First-principles data

DFT (PBE) predicts that SnGe₂STe₂ (space group P3m1) has a cell volume per atom of 27.5 Å3/atom.

DFT (PBE) gives a neutral B vacancy in BAs (space group I-4m2) (under -0.8% of biaxial strain in the (001) plane, 32-atom cell, B-rich) a defect formation enthalpy ΔH_f of 2.40 eV.

DFT-LDA gives ordered Sc₀.₅In₀.₅N (space group C2/m) an E_f of -1.14 eV atom⁻¹.

DFT (PBEsol) predicts that CrMo₃C₂N₂ (space group P-6m2) (remark: without LO-TO splitting) has a highest optical phonon frequency at Γ of 734 cm^-1.